DFT results

Calculations on a neutral S vacancy (next to 1 Nb and 2 Sn) in SnHfNb2S8 [P2/m] (24-atom cell, from the pure elements) with MS-B86bl (remark: doubtful: it includes the strain energy of another functional's geometry) yield a formation energy of 0.7 eV.
Calculations on the (010) surface of Ta2Rh3 [Fdd2] (9.8 Å film) with HSE06 yield a density of states N(E) averaged over approximately E<sub>F</sub> ± 0.2 eV of 0.645 states/eV per atom.
Calculations on aluminum substituting for gallium (next to 1 Ga and 3 Ir) in Sc<sub>3</sub>IrGa<sub>3</sub> [C2/m] (1 in every 18 substituted) with PBEsol yield a ΔE<sub>sub</sub> of 0.0 eV.
With r2SCAN, we obtain for a neutral missing nitrogen atom (site 6 of 7) in InGa<sub>7</sub>N<sub>7</sub>As [Pm] (relative to the pure elements, supercell of 32 atoms) (remark: doubtful: a reported test of magnetic order or of stability may not show what is said of it) a formation energy of 0.1 eV.
With r2SCAN+rVV10, we obtain for zinc substituting for copper (site 2 of 3) in Ag<sub>3</sub>Cu<sub>3</sub>P<sub>2</sub>S<sub>8</sub> [P1] (1 in every 6 substituted) (remark: doubtful: it includes the strain energy of another functional's geometry) a ΔE<sub>sub</sub> of 0.4 eV.
Calculations on an Y<sub>5</sub>Cu<sub>4</sub>Al(110) slab [P4/mmm] (9.7 Å thick) with PBEsol yield a surface formation energy of 1.2 J/m².
With HSE06, we obtain for the (100) surface of V5Si [Cmmm] (4.1 Å film) (remark: doubtful: it includes the strain energy of another functional's geometry) a surface formation energy of 2.6 J/m².
Calculations on NbFe<sub>3</sub> [Pm-3m] with PBEsol+DMFT yield a largest persistent d-electron local moment in the paramagnet of 0.753 μ_B, a maximum short-time (τ = 0) d-shell moment of 1.907 μ_B and a m*/m<sub>band</sub> of 2.065.
With PBEsol, we obtain for La<sub>2</sub>Y<sub>4</sub>Sn<sub>3</sub>O<sub>2</sub> [I4/mmm] a compression modulus of 76 GPa.
Calculations on strontium substituting for calcium in CaLaIr [Pnma] (1 in every 8 substituted) with vdW-DF-C09 (remark: doubtful: it includes the strain energy of another functional's geometry) yield a ΔE<sub>sub</sub> of 0.1 eV.
Calculations on barium substituting for cesium in Cs<sub>2</sub>AgAuTe<sub>2</sub> [P-6m2] (1 in every 8 substituted) with r2SCAN yield a unit cell dimension a of 4.856 angstrom, a length of lattice vector c of 10.79 angstrom, a ⟨d⟩ from the doped site to its 12 NNs of 3.798 angstrom and a relative change in mean atomic volume of -1.649 %.
Calculations on B substituting for N (next to 4 Ti and 2 Zr) in HfZr2Ti3N6 [P2/m] (1 in 12) with rev-vdW-DF2 yield a density of states N(E) averaged over approximately E<sub>F</sub> ± 0.4 eV of 0.397 states/eV per atom.
With PBEsol, we obtain for PtNi3 [C2/m] a unit cell dimension a of 8.390 angstrom, a unit-cell parameter b of 2.607 angstrom, a length of lattice vector c of 4.367 angstrom, a density ρ of 13.14 g cm⁻³, an average nearest-neighbour interatomic distance of 2.500 angstrom and a lattice parameter β (conventional cell) of 101.0 degrees.
Calculations on manganese substituting for chromium in V<sub>3</sub>Cr [P4/mmm] (1 in every 8 substituted) with MACE-MPA-0 (machine-learned potential) yield a ΔE<sub>sub</sub> of -0.6 eV.
Calculations on tellurium substituting for bromine in H<sub>6</sub>AlO<sub>4</sub>Br [C2/c] (1 in every 4 substituted) with DD-r2SCANH yield a calculated E<sub>LUMO</sub> − E<sub>HOMO</sub> of 3.807 eV, a net spin magnetization integrated over the cell of 1 μ_B and a maximum local spin moment of 0.608 μ_B.
With HSE06, we obtain for the (110) surface of K2Pd3Te4 [Fmmm] (11.4 Å film) a calculated E<sub>gap</sub> of 0.0 eV.
With r2SCAN-L, we obtain for Te substituting for Ta in NiTa2O6 [P42/mnm] (1 in 8) (remark: doubtful: the moment doesn't fit the electron count, so bands are partly filled on this k-mesh) a calculated largest eigenvalue gap in the neighborhood of the Fermi level of 0.950 eV and a calculated E<sub>LUMO</sub> − E<sub>HOMO</sub> of 0.000 eV.
With TASK, we obtain for MnPd<sub>14</sub>Au [P4/mmm] a density of states N(E) averaged over approximately E<sub>F</sub> ± 0.4 eV of 1.146 states/eV per atom, a DOS spin polarization near E<sub>F</sub> of -24.80 % and a maximum local spin moment of 4.365 μ_B.
Calculations on a ZrMoO<sub>4</sub>(110) slab [I4<sub>1</sub>/amd] (7.0 Å thick) with PBEsol (remark: doubtful: two programs disagree under PBEsol) yield a total magnetic moment per atom of 0.3 Bohr magnetons per atom.
Calculations on sulfur substituting for selenium (site 5 of 5) in ZrPt<sub>3</sub>Se<sub>5</sub>Te<sub>3</sub> [P3m1] (1 in every 15 substituted) with r2SCAN (remark: doubtful: it includes the strain energy of another functional's geometry) yield a ΔE<sub>sub</sub> of -0.3 eV.
Calculations on Sc2NbSi2 [P4/mbm] with SevenNet-l3i5 (machine-learned potential) yield an elastic stiffness c44 of 63.02 GPa, a polycrystalline Poisson's ratio ν (Hill average) of 0.294, a polycrystalline longitudinal sound velocity of 6.855 km/s, a polycrystalline transverse sound velocity of 3.703 km/s and a Debye characteristic temperature from elastic data of 467.2 K.
Calculations on a neutral missing oxygen atom (site 2 of 3) in V<sub>3</sub>O<sub>7</sub> [Pmmn] (supercell size: 40 atoms) with BEEF-vdW (remark: doubtful) yield a net spin magnetization integrated over the cell of 5.999 μ_B and a maximum local spin moment of 1.161 μ_B.
Calculations on Cu<sub>3</sub>AsS<sub>4</sub> [P-43m] with TPSS (remark: doubtful: the average over energy may be far from the value at the Fermi level itself, and can even change the other way) yield a density of states N(E) averaged over approximately E<sub>F</sub> ± 0.4 eV of 0.366 states/eV per atom.
Calculations on 4Hb-TaSe2 [P63/mmc] with HSE06+D3(BJ) yield a density of states N(E) averaged over approximately E<sub>F</sub> ± 0.4 eV of 0.427 states/eV per atom.